First-principles data

Ta4V in #87; GGA-PBEsol; volume 16.8 A^3/atom
Mn4Ta5W in #123, 6 GPa; SevenNet-l3i5 (machine-learned potential); volume 14.8 A^3/atom